## tetragonal α-cristobalite SiO₂(101) with single silanols (4.9 per square nanometre) and 2.5 added HCl per square nanometre, one impact of a neutral 50 eV Ar atom, incident along the normal, on a line that passes 1.64 Å from O 0.3 Å below the top and 1.97 Å from H at the top, slab at 0 K
r²SCAN molecular dynamics results
remark: not checked against measurements; a longer run might end differently; one trajectory, not a mean
relaxed depth of the retained Ar below the topmost host atom (negative if above): 3.7 Å
distance from the Ar that stays to the nearest O atom (after relaxing): 2.46 Å
number of lost slab bonds between the atoms that remain, after relaxing: 4
new-bond count of the slab between retained atoms, after relaxing: 5